According to RPBE//r²SCAN+rVV10, the reaction NH2(g) + H* → NH3(g) (abstraction by a radical) at a surface Ga atom on H-covered (0001) surface of GaN (θ_H = 0.75 ML, cell area 1.05 nm²) (remark: not checked against measurements) has an adsorption energy of the reactant before it reacts (negative values mean binding) of -1.17 eV, a reaction energy from separated reactants to separated products of -1.44 eV, a reaction energy excluding product desorption (separated reactants to adsorbed products) of -2.63 eV and a desorption energy of the gas-phase product of 1.19 eV. At the transition-state theory on r²SCAN+rVV10 level, the reaction N-H* + Ru(EtCp)2 → N-Ru(EtCp)* + EtCpH (Ru(EtCp)2 = bis(ethylcyclopentadienyl)ruthenium) at a full inhibitor layer of acetic acid (bound by AcOH + NH2* → C2H3O2* + NH3; 4.3 per nm²), less one molecule per cell, on a-Si3N4 surface bearing 4.3 NH2 groups and 4.3 NH groups per nm² (supercell area 1.16 nm², p_gas = 10 Pa) (remark: not checked against measurements; a spectator ligand has slipped on or left its metal; an unconfirmed saddle; its edge-sharing tetrahedra may be unusually reactive; one patch of a glass that a learned potential made; the separated products may be too high; the slab has a lower form; with estimated vibrations) shows a log10 of the net rate per site in s⁻¹ at 150 °C, ignoring competing reactions of -27.3, a log10 of the net rate per site in s⁻¹ at 250 °C, ignoring competing reactions of -22.3 and a log10 of the net rate per site in s⁻¹ at 350 °C, ignoring competing reactions of -18.9. At the r²SCAN+rVV10 level, initially bare rutile TiO2(110), after adsorbing 1.7 HBr per nm² (1.15 nm² cell) (remark: sensitive to the slab's thickness) shows a VBM of the upper half of the slab vs. vacuum of -7.74 eV and a CBM of the slab's upper half vs. vacuum of -5.46 eV. At the DFT-HSE06 level, a Mo-on-Hf substitution (MoHf) in baddeleyite-type HfO2 (charge -2, spin 1, about C1 symmetry, nucleus: Hf with 7 O at 2.03 to 2.25 Å, 3.16 Å from the atom with the most spin) (remark: hardly checked against measurements for such a metal; this charge is never the stable one; the isotropic part lacks core polarization) shows a principal component of A(¹⁷⁷Hf) with the smallest absolute value of 11.1 MHz, a ¹⁷⁷Hf A-tensor eigenvalue of intermediate magnitude of 11.3 MHz and a ¹⁷⁷Hf HFC principal value Aii (greatest in magnitude) of 11.9 MHz. According to r²SCAN+rVV10, a free-standing (101) film of 8 cation layers cut from polar orthorhombic (Pca21) ZrO2 (polar axis c, with 1 × (O²⁻ added on the positive face and O²⁻ taken off on the negative face) per 37 Å² cell) (remark: not checked against measurements; the k-mesh can miss a band edge) has an electron affinity of the P+ face measured from the bulk EC of 2.37 eV and an E_vac − E_CBM(bulk) at the negative polar face of 1.16 eV. According to r²SCAN with HSE06 band edges, interstitial Zn in YAG (Y3Al5O12) [Ia-3d] (with the pure elements as reservoirs) (remark: a lower state may be missing; not checked against measurements) has a defect formation energy E^f for a mid-gap Fermi level of 3.12 eV and a lowest-formation-energy charge state at midgap of 2 e. At the TASK level, missing O atom near the interface of amorphous Al2O3 with amorphous InGaZnO4 (z = 0.7 Å into a-InGaZnO4 (z = 0 at interface 2), bonding neighbors: 1 Al, 1 Ga, 1 In) (remark: one site in one model; shallow levels aren't counted; a lower structure may be missing) shows a stable charge state q at EF = EV (amorphous InGaZnO4) of 2 e and a charge state of lowest formation energy at the conduction band minimum of amorphous InGaZnO4 of 0.00 e. At the DFT-HSE06 level, fluorite-type NbH2 [Fm-3m] (geometry optimized at the r²SCAN level) shows an average carrier speed at the Fermi level of 6.88 ×10⁵ m/s. At the r²SCAN+rVV10 level, a rearranged form of fluorinated wurtzite ZnO(10-10), with F (1.34 nm² supercell) shows a VBM of the upper half of the slab vs. vacuum of -7.57 eV and a CBM of the slab's upper half vs. vacuum of -5.74 eV. At the ωB97M-V//ωB97X-D3(BJ) level, the unimolecular decomposition of the free RuF4 cation to F + RuF3⁺ (remark: not checked against measurements; a ground state's spin is unsure) shows an energy change on dissociation at 0 K of 2.41 eV. According to scalar-relativistic CCSD(T), a single gas-phase pair of neutral Y and Hf atoms (lowest-energy electronic solution found, vs. two non-interacting atoms) (remark: not checked against measurements; lacks spin-orbit coupling, which matters here) has a V(r = 1.8 Å) of 5.817 eV and a V(r = 2.4 Å) of -1.062 eV. According to RPBE, Zr substituting for Ni at the Σ9 (221)[1-10] symmetric tilt grain boundary in CsCl-type NiAl (uniaxial tensile strain along the GB normal at 0 K with fixed transverse dimensions, one zirconium atom per 0.25 nm² of GB, bicrystal of 56 sites, 4.0 Å wide at its narrowest, 14 Å between GBs) (remark: not checked against measurements; a lower structure of the boundary may exist; a rearranged structure's, as it gave way in part first, so it may depend much on the loading steps; usually a few % past an instability) has a maximum normal stress in a first-principles tensile test of 16.7 GPa.